intermetallic IrCoAl2, (110)-cut slab, thickness ≈ 8 Å, Ag substituted for the outermost Al; PBEsol; magnetic moment 0.25 μB per atom
Bi2Sb2Se3Te3 [Cm], neutral vacancy on the Sb sublattice (site 2 of 2), calculated in a cell of 30 atoms; rVV10; theoretical widest gap in the density of states around E_F 0.300 eV; theoretical E_gap (HOMO-LUMO) 0.000 eV